First-principles data

reaction C2H2* → 2 CH* on Si/Ti-terminated C54-TiSi2(131) (axes a < b < c)
functional: rev-vdW-DF2
d(C–C) at the saddle point for the bond being cleaved: 2.20 Å
magnitude of the imaginary frequency at the transition state in the rigid-slab approximation: 310 1/cm
net Bader charge of the adsorbate at the transition state: -2.70 e
ΔE_ZPE‡ for the forward reaction: -0.12 eV